Computed values

Formula	Case	Functional	Remark	Result
a-InGaZnO4 (cooling rate 270 K/ps)	O atom (bonded to 1 In and 2 Ga; 2.70 Å from the defect) at interstitial H (charge -1; as H on metal; nearest metals Ga at 1.7 Å, Ga at 1.8 Å, Ga at 2.5 Å, In at 2.8 Å and Ga at 3.2 Å)	r²SCAN	such values missed their lab check; a learned potential made the glass; usually not the lowest form at this charge; includes a lasting rearrangement of the glass	electric quadrupole coupling constant C_Q of the O-17 nucleus 5.30 MHz; EFG asymmetry parameter η 0.34
amorphous indium gallium zinc oxide with an atomic ratio of In:Ga:Zn = 2:1:1	O atom (bonded to 2 In and 1 Zn at 1.95 to 2.16 Å), defect-free, melt-quenched sample 3	LAK on r2SCAN geometries	such values missed their lab check; a learned potential made the glass	electric quadrupole coupling constant C_Q of the O-17 nucleus 1.99 MHz
amorphous indium gallium zinc oxide with an atomic ratio of In:Ga:Zn = 10:1:1	O atom (bonded to 3 In and 1 Ga; 3.32 Å from the defect) at an O vacancy (charge +2; the missing O was bonded to 2 In and 1 Ga; nearest metals In at 2.0 Å, In at 2.2 Å, Ga at 2.3 Å, In at 3.6 Å and Zn at 3.8 Å)	HSE06 on r2SCAN geometries	such values missed their lab check; a learned potential made the glass; includes a lasting rearrangement of the glass	electric quadrupole coupling constant C_Q of the O-17 nucleus 1.46 MHz
amorphous indium gallium zinc oxide with an atomic ratio of In:Ga:Zn = 3:2:1	O atom (bonded to 2 In, 1 Ga and 1 Zn; 3.85 Å from the defect) at interstitial H (charge -1; as a hydroxyl; nearest metals Zn at 2.6 Å, Ga at 2.6 Å, In at 2.8 Å, Ga at 2.9 Å and Zn at 3.3 Å)	HSE06 on r2SCAN geometries	such values missed their lab check; a learned potential made the glass; metals trap two of the electrons, and in HSE06 such forms are almost never as stable as charge +1; includes a lasting rearrangement of the glass	electric quadrupole coupling constant C_Q of the O-17 nucleus 2.16 MHz
In-Zn-O in the amorphous phase (In:Zn at. ratio 1:3)	O atom (bonded to 1 In and 3 Zn; 3.07 Å from the defect) at interstitial H (charge -1; as H on metal; nearest metals Zn at 1.6 Å, Zn at 1.8 Å, Zn at 1.8 Å, Zn at 2.5 Å and Zn at 3.3 Å)	HSE06 on r2SCAN geometries	such values missed their lab check; a learned potential made the glass; usually not the lowest form at this charge	electric quadrupole coupling constant C_Q of the O-17 nucleus 2.69 MHz
amorphous indium gallium zinc oxide with an atomic ratio of In:Ga:Zn = 1:3:6	O atom (bonded to 1 In, 1 Ga and 2 Zn; 2.84 Å from the defect) at an O vacancy holding one H (charge -1; as H on metal; the missing O was bonded to 1 In, 1 Ga and 2 Zn; nearest metals Ga at 1.9 Å, Zn at 2.0 Å, Zn at 2.3 Å, In at 2.9 Å and Zn at 3.5 Å)	r²SCAN	such values missed their lab check; a learned potential made the glass; it may ionize in a larger cell; metals trap two of the electrons, and in HSE06 such forms are almost never as stable as charge +1	electric quadrupole coupling constant C_Q of the O-17 nucleus -1.83 MHz; EFG asymmetry parameter η 0.69
Ga-Zn-O in the amorphous phase (Ga:Zn at. ratio 1:1)	O atom (bonded to 2 Ga and 1 Zn; 3.57 Å from the defect) at an O vacancy (charge 0; the missing O was bonded to 1 Ga and 3 Zn; nearest metals Ga at 1.6 Å, Zn at 1.8 Å, Zn at 2.5 Å, Zn at 2.7 Å and Ga at 3.6 Å)	r²SCAN	such values missed their lab check; a learned potential made the glass	electric quadrupole coupling constant C_Q of the O-17 nucleus 5.00 MHz; EFG asymmetry parameter η 0.69
amorphous indium gallium zinc oxide with an atomic ratio of In:Ga:Zn = 2:2:1	O atom (bonded to 2 In and 1 Ga; 1.73 Å from the defect) at interstitial H (charge +1; as a hydroxyl; nearest metals Ga at 2.2 Å, Ga at 2.5 Å, Ga at 2.7 Å, In at 2.8 Å and Ga at 3.3 Å)	HSE06 on r2SCAN geometries	such values missed their lab check; a learned potential made the glass	electric quadrupole coupling constant C_Q of the O-17 nucleus 3.81 MHz